ordered ZnSe0.4Te0.6 (space group Imm2) by MACE-MPA-0 (machine-learned potential) → formation energy from the elements -0.6 eV per atom
LaSc2Al2 (space group P4/mbm), (100) surface, 12.8 Å film by DFT-HSE06 → work function φ 4.0 eV
Cd6SSe5 (space group P31m) by SevenNet-0 (machine-learned potential) → volume 29 Å3/atom
HfNbPd (space group P4/nmm), (100) facet, 5.1 Å thick layer by BEEF-vdW → work function φ 4.0 eV